Simulation summary

Within GGA-PBEsol, Ti₃MoRu₃Co (P4mm, no. 99) is found to have a mass per unit volume of 9.027 g cm⁻³, a mean NN distance of 2.596 Å, an a of 3.007 Å, a lattice parameter c of 12.24 Å and an average Mo-site bond length (14 nearest neighbors) of 2.818 Å.
Within MACE-MPA-0 (machine-learned potential), MnCo₄Fe₄ (I4/mmm, no. 139) is found to have a cell volume per atom of 11.4 Å3/atom.
SrMnIn₃ (Pm3̄m, no. 221) (+1% uniaxial deformation along [001]) was studied in r2SCAN meta-GGA, where its cell volume per atom equals 27.6 Å3/atom.
ScIr₂Cd (Fm3̄m, no. 225) (constrained to the ScIr₂In lattice) was studied in LDA (VWN), where its electronic density of states near the Fermi level (within about 0.2 eV) equals 0.537 states/eV per atom and its mean carrier speed at the Fermi energy equals 5.988 10⁵ m/s.
Fe₆CSi₂ (P6̄2m, no. 189) (NSP calculation) was studied in DFT-LDA, where its electronic density of states near the Fermi level (within about 0.2 eV) equals 1.530 states/eV per atom.
Within HSE06 hybrid DFT, Ca₃SnGe₅P₆ (Cm, no. 8) is found to have a calculated band gap of 0.00 eV.
Within DFT-LDA, LiO₂Cl (Cmcm, no. 63) (remark: doubtful: it relaxed to a cell whose proportions differ from the given one's by over 8%) is found to have an electron band mass of 1.14 mₑ.
Hf₂Ir₂CoNiAl₂ (P4̄m2, no. 115) (ε = +2% along [100], all other strain components zero) was studied in SevenNet-l3i5 (machine-learned potential), where its strain-induced change in total energy equals 0.365 meV/atom and its uniaxial stress (tension positive) equals 1.952 GPa.
Ta6Te3S (Amm2) (at 6 GPa) was studied in HSE06+D3(BJ), where its calculated band gap equals 0.00 eV.
Within vdW-DF2, Cs₃RbNa₂BiAs (P3m1, no. 156) is found to have a formation energy from the elements of -0.44 eV atom⁻¹.
Ta2SnO6 (C2/c) (-4.5% biaxial strain in the (010) plane, other dimensions held) was studied in AM05, where its calculated smallest direct gap equals 1.919 eV.
CI₃F (Pnma, no. 62) (P = 4.5 GPa) was studied in HSE06+D3(BJ), where its calculated band gap equals 2.54 eV.